DFT results

We ran rev-vdW-DF2 on HCO adsorbed on Ir(111) precovered with 1.9 hfac per nm² (1.61 nm² cell, hfac: hexafluoroacetylacetonate) and found that its shortest bond from adsorbate C to surface Ir is 1.96 Å, its shortest bond from adsorbate O to surface Ir is 2.15 Å, its C-H bond length within the adsorbate is 1.11 Å and its C-O bond length within the adsorbate is 1.26 Å.